Compound  Method  ZPE correction to the energy of the transition state for passing through, relative to the free gas [eV]
one He atom on free-standing pristine monolayer 1H-MoSe2  r2SCAN+rVV10  0.086